First-principles data

| Formula | Space group | Theory | ΔE_g (HSE06) at 1% in-plane tensile strain [meV] |
|---|---|---|---|
| potassium sodium niobium oxide KNaNb2O4 | P-3m1 | HSE06, on r2SCAN+rVV10's cells | -249 |
| rubidium hafnium tungsten oxide Rb2HfW3O12 | R-3m | HSE06, on r2SCAN+rVV10's cells | -34 |
| alpha-WO3 | P4/ncc | HSE06, on r2SCAN+rVV10's cells | -107 |
| zinc beryllium selenide Zn2BeSe3 | P31 | HSE06, on r2SCAN+rVV10's cells | -144 |